Simulation summary

When a surface O atom (bonded to H and Si, and to Hf of the adsorbate; level with the adsorbate-free surface's top heavy atom) beside intact adsorbed Hf(OiPr)4 on silanol-terminated SiO2 (α-cristobalite, (101) face) with 4.9 single ≡Si–OH sites per nm² (coverage = 0.61/nm2) is calculated with HSE06 ΔSCF on r²SCAN+rVV10 geometries (remark: its lab check passed, but had no case like this; at best metastable, as a reacted form is lower), the O 1s binding energy (referenced to the vacuum level of the adsorbate-free surface, calibrated to one measured line) is 538.85 eV and the O 1s binding energy shift relative to the substrate peak is 0.90 eV.